Crystal, Space group, Functional, Bulk modulus B [GPa]
NaNpSbO6, P312, r2SCAN, 58
Al1 Sb3, P3m1, r2SCAN+rVV10, 47